DFT results

[r2SCAN-D4//PBE0-D3(BJ)] gas-phase reaction Zn(NEt2)2 + NH3 → Zn(NH2)(NEt2) + HNEt2 (remark: not checked against measurements; the saddle lies below the separated products; the barrier from the reactants' complex may be much higher): one-step enthalpic barrier at 298 K, measured from the isolated reactants = -1.0 kJ/mol
[ωB97M-V//ωB97X-D3(BJ)] the gas-phase reaction C6H5NH2 + cyclo[OSiH2OSiH2OSiH2OSiH2] → C6H5NHSiH2OSiH2OSiH2OSiH2OH, second reactant: a molecular model of a siloxane ring of four Si; surface modeled: silica (remark: not checked against measurements): ΔH‡(298 K) relative to separated reactants on the singlet surface = 118.5 kJ/mol
[CCSD(T)//PBE0-D3(BJ)] gas-phase reaction MoOCl4 + HF → MoOFCl3 + HCl (remark: not checked against measurements; the barrier from the reactants' complex may be much higher): one-step enthalpic barrier at 298 K, measured from the isolated reactants = 28.3 kJ/mol
[rev-vdW-DF2//PBE0-D3(BJ)] gas-phase reaction AlH2F → AlH + HF (remark: the same calculation in ωB97M-V missed its lab check on main-group barriers): ΔH‡(298 K), single step = 295.5 kJ/mol
[PBE0-D3(BJ)//ωB97X-D3(BJ)] gas-phase abstraction Ru(CH2CHCHCH2)(PhEt) + CH3 → Ru(cyclo[C(CH2CH2)CHCHCHCHCH])(CH2CHCHCH2) + CH4, PhEt: ethylbenzene (remark: the same calculation in ωB97M-V missed its lab check on activation energies): enthalpic barrier at 298 K from infinitely separated reactants along the doublet reaction path = 41.3 kJ/mol
[PBE0-D3(BJ)//ωB97X-D3(BJ)] gas-phase ligand exchange SiH2Cl2 + SiH2Cl2 → SiHCl3 + SiH3Cl (remark: not checked against measurements): ΔH‡(298 K) relative to separated reactants on the singlet surface = 153.9 kJ/mol
[ωB97M-V//ωB97X-D3(BJ)] gas-phase ligand exchange Ru(C2H5)Cp(CO)2 + AlH(CH3)2 → RuHCp(CO)2 + Al(C2H5)(CH3)2 (remark: not checked against measurements): ΔH‡(298 K) relative to separated reactants on the singlet surface = 107.3 kJ/mol
[optB88-vdW//PBE0-D3(BJ)] the gas-phase reaction SiCl3N(CH3)2 → CH3NCH2 + SiHCl3 (remark: the same calculation in ωB97M-V missed its lab check on main-group barriers): ΔH‡(298 K), single step = 284.1 kJ/mol
[PBE0-D3(BJ)] gas-phase reaction Ga(NHtBu)3 → Ga(NH2)(NHtBu)2 + Me2C=CH2 (remark: not checked against measurements): one-step activation enthalpy at 298 K = 263.4 kJ/mol, ΔS^‡ for one step at 298 K, 1 bar = -2 J/(mol K)
[PBE0-D3(BJ)] gas-phase reaction Al(N(CH3)2)2(hfac) → AlH(N(CH3)2)(hfac) + CH3NCH2, hfac: hexafluoroacetylacetonate (remark: the same calculation in ωB97M-V missed its lab check on main-group barriers): ΔH‡(298 K), single step = 217.1 kJ/mol, activation entropy ΔS‡ at 298 K, 1 bar, one step = -10 J/(mol K)
[PBE0-D3(BJ)] gas-phase reaction MoEt6 → MoHEt5 + C2H4 (remark: not checked against measurements): one-step activation enthalpy at 298 K = 91.8 kJ/mol, ΔS^‡ for one step at 298 K, 1 bar = 3 J/(mol K)
[r2SCAN-D4//ωB97X-D3(BJ)] gas-phase reaction Hf(CH3)2Cp2 + HOSiH2OSiH2OH → Hf(OSiH2OSiH2OH)(CH3)2Cp + CpH, second reactant: a molecular model of a pair of neighbouring silanols; surface modeled: silica (remark: not checked against measurements; a proton relay through the neighboring OH wasn't searched, and can be far lower; another of the model's groups binds in the highest saddle, which may lie too low; part of the path wasn't followed, so the barrier may be higher): ΔH‡(298 K) relative to separated reactants on the singlet surface = 23.2 kJ/mol
[ωB97M(2)//PBE0-D3(BJ)] gas-phase reaction CH3C(CH3)C(CH3)CH3 → dmbd + H2, dmbd: 2,3-dimethylbutadiene (remark: the same calculation in ωB97M-V missed its lab check on main-group barriers): ΔH‡(298 K), single step = 266.0 kJ/mol
[ωB97M-V//ωB97X-D3(BJ)] ZnCl + CH3Cl abstraction channel of the gas-phase ZnCl2 + CH3 reaction (remark: this method missed its lab check on activation energies): enthalpic barrier at 298 K from infinitely separated reactants along the doublet reaction path = 100.7 kJ/mol
[PBE0-D3(BJ)] gas-phase reaction BH2Me → BH + CH4 (remark: not checked against measurements): one-step activation enthalpy at 298 K = 388.8 kJ/mol, ΔS^‡ for one step at 298 K, 1 bar = 0 J/(mol K)
[PBE0-D3(BJ)//ωB97X-D3(BJ)] gas-phase silylation CoCp2 + SiH4 → Co(SiH3)Cp + CpH (remark: not checked against measurements; the saddle lies below the separated products; part of the path wasn't followed, so the barrier may be higher): enthalpic barrier at 298 K from infinitely separated reactants along the doublet reaction path = 104.5 kJ/mol
[ωB97M(2)//PBE0-D3(BJ)] gas-phase reaction Pb(NMe2)4 → PbH(NMe2)3 + MeN=CH2 (remark: not checked against measurements): one-step activation enthalpy at 298 K = 162.3 kJ/mol
[ωB97M-V//PBE0-D3(BJ)] the gas-phase reaction SnH3Br → SnH2 + HBr (remark: not checked against measurements): one-step activation enthalpy at 298 K = 198.6 kJ/mol, Δ‡G (one step, 298 K, 1 bar) = 194 kJ/mol, Δ‡G (one step, 500 K, 1 bar) = 192 kJ/mol, Δ‡G (one step, 700 K, 1 bar) = 190 kJ/mol
[CCSD(T)//PBE0-D3(BJ)] gas-phase reaction NiCp2 + NH3 → NiCp(NH2) + CpH (remark: not checked against measurements; the program warned about an electronic state; the barrier from the reactants' complex may be much higher): one-step enthalpic barrier at 298 K, measured from the isolated reactants = 161.3 kJ/mol
[r2SCAN-D4//PBE0-D3(BJ)] gas-phase reaction SnH3(NHMe) → SnH4 + HN=CH2 (remark: not checked against measurements): one-step activation enthalpy at 298 K = 252.2 kJ/mol
[PBE0-D3(BJ)//ωB97X-D3(BJ)] the gas-phase abstraction CuI + SiH3 → Cu + SiH3I (remark: the same calculation in ωB97M-V missed its lab check on activation energies; the saddle lies below the separated products): enthalpic barrier at 298 K from infinitely separated reactants along the doublet reaction path = -57.2 kJ/mol
[PBE0-D3(BJ)] gas-phase reaction Al(NiPr2)3 → AlH(NiPr2)2 + iPrN=CMe2 (remark: not checked against measurements): one-step activation enthalpy at 298 K = 133.1 kJ/mol, ΔS^‡ for one step at 298 K, 1 bar = -14 J/(mol K)
[ωB97M(2)//PBE0-D3(BJ)] gas-phase reaction W(NtBu)2H(NMe2) → W(NtBu)2 + HNMe2 (remark: not checked against measurements; the saddle lies below the separated products): one-step activation enthalpy at 298 K = 215.2 kJ/mol
[PBE0-D3(BJ)//ωB97X-D3(BJ)] vapor-phase ligand metathesis of PtCl2(CO)2 with Zn(C2H5)2 giving Pt(C2H5)Cl(CO)2 and Zn(C2H5)Cl (remark: not checked against measurements): ΔH‡(298 K) relative to separated reactants on the singlet surface = 17.5 kJ/mol
[PBE0-D3(BJ)//ωB97X-D3(BJ)] gas-phase reaction Hf(CH3)2Cp2 + SiH(OSiH3)3 → HfH(CH3)Cp2 + Si(CH3)(OSiH3)3, second reactant: a molecular model of a hydride; surface modeled: silica (remark: not checked against measurements): ΔH‡(298 K) relative to separated reactants on the singlet surface = 57.5 kJ/mol
[optB88-vdW//PBE0-D3(BJ)] the gas-phase reaction Al(N(CH3)2)2Cp → Al(CH3NCH2)Cp + HN(CH3)2 (remark: the same calculation in ωB97M-V missed its lab check on main-group barriers; the saddle lies below the separated products): ΔH‡(298 K), single step = 196.8 kJ/mol
[PBE0-D3(BJ)] gas-phase reaction Rh(Me-amd)3 + H2 → RhH(Me-amd)2 + HMe-amd, Me-amd: N,N'-dimethylacetamidinato (remark: not checked against measurements; oxidative addition wasn't searched): one-step enthalpic barrier at 298 K, measured from the isolated reactants = 87.9 kJ/mol, ΔS‡ (298 K, 1 bar), one step, relative to separated reactants = -134 J/(mol K)
[ωB97M(2)//PBE0-D3(BJ)] gas-phase reaction Pb(OMe)4 → PbH(OMe)3 + HCHO (remark: not checked against measurements): one-step activation enthalpy at 298 K = 191.6 kJ/mol
[ωB97M-V//PBE0-D3(BJ)] gas-phase reaction VCl4 + NH3 → VCl3(NH2) + HCl (remark: not checked against measurements; the barrier from the reactants' complex may be much higher): one-step enthalpic barrier at 298 K, measured from the isolated reactants = 69.4 kJ/mol, one-step Gibbs free energy barrier at 298 K and 1 bar relative to the separated reactants = 110 kJ/mol, one-step Gibbs free energy barrier at 500 K and 1 bar relative to the separated reactants = 139 kJ/mol, one-step Gibbs free energy barrier at 700 K and 1 bar relative to the separated reactants = 167 kJ/mol
[r2SCAN-D4//PBE0-D3(BJ)] gas-phase reaction Sb(NMe2)3 → SbH(NMe2)2 + MeN=CH2 (remark: not checked against measurements): one-step activation enthalpy at 298 K = 203.5 kJ/mol
[PBE0-D3(BJ)] the gas-phase reaction Rh(acac)3 + HF → RhF(acac)2 + Hacac, acac: acetylacetonato (remark: not checked against measurements; the saddle lies below the separated products; the barrier from the reactants' complex may be much higher): one-step enthalpic barrier at 298 K, measured from the isolated reactants = 96.7 kJ/mol, ΔS‡ (298 K, 1 bar), one step, relative to separated reactants = -127 J/(mol K)
[r2SCAN-D4//ωB97M-V] gas-phase reaction Sn(iPr-amd)2 + H2O → Sn(OH)(iPr-amd) + HiPr-amd, iPr-amd: N,N'-diisopropylacetamidinato (remark: not checked against measurements; the saddle lies below the separated products; the reactants first form a complex; the barrier from the reactants' complex may be much higher): one-step enthalpic barrier at 298 K, measured from the isolated reactants = -16.9 kJ/mol